## V-Sn compound V2Sn in No. 139
PBEsol+DMFT results
largest lasting moment of a d shell in the paramagnet: 0.216 μB
largest instantaneous moment of a d shell: 1.931 μB
mass enhancement of the quasiparticles: 1.357

## InGeSb in No. 160
PET-OMAD-S (machine-learned potential) results
volume: 25.7 Å³/atom

## Sc-Nb-Ga compound Sc4NbGa3 in No. 139
PBEsol results
reflectance at 589 nm: 54.43 %
refractive index at 589 nm: 3.357
extinction coefficient at 589 nm: 3.238
refractive index at 193 nm: 1.123
extinction coefficient at 193 nm: 2.278

## Zr2WSi2 (zirconium tungsten silicide) in No. 127
MACE-MPA-0 (machine-learned potential) results
bulk modulus: 175 GPa

## ullmannite-type BiIrSe, +1.6% axial strain along [111] at fixed cross-section
HSE06 results
mean distance to the nearest neighbour: 2.604 Å
shortest distance from Se to its first shell of neighbours: 2.551 Å
longest distance from Se to its first shell of neighbours: 2.748 Å

## SnMoSe4 (tin molybdenum selenide) in No. 10
LDA results
density of states within about 0.2 eV of the Fermi level: 0.577 states/eV per atom

## Li2MgSi (lithium magnesium silicide) in No. 216
WC results
energy of formation: -0.25 eV/atom

## CaIn2Sb (calcium indium antimonide) in No. 123
r2SCAN results
remark: doubtful: the k-mesh, or the interpolation on it, may be too coarse
lattice constant a: 4.538 Å
lattice constant c: 5.272 Å
mean distance to the nearest neighbour: 3.209 Å

## ordered CdS0.6Te0.4 in No. 44, (010) plane strained biaxially by +1.5%, remaining dimensions unchanged
HSE06 results
calculated smallest direct gap: 1.094 eV
energy relative to the unstrained cell: 4.116 meV/atom
mean in-plane stress, positive in tension: 1.565 GPa

## MnCoO2F2 in No. 65
r2SCAN+rVV10 results
remark: not the ground state
volume: 10.5 Å³/atom

## In2LiAsS2 in No. 119
r2SCAN results
energy of formation: -0.87 eV/atom

## SmPtGe in Cmcm
PBEsol results
density of states within about 0.4 eV of the Fermi level: 2.760 states/eV per atom
largest spin moment on one atom: 5.511 μB

## Sr-Co-Cu compound SrCoCu4 in No. 187
GAM results
energy of formation: 0.27 eV/atom

## FeBr3 (iron bromide) in No. 148
r2SCAN results
remark: not the ground state
net moment: 1.25 μB/atom

## Lu2O in P-3m1
SCAN+rVV10 results
volume: 17.9 Å³/atom

## ordered ZnS0.6Se0.4 in No. 160, uniaxial [0001] strain of -2.25%
Stillinger-Weber (force field) results
volume: 20.9 Å³/atom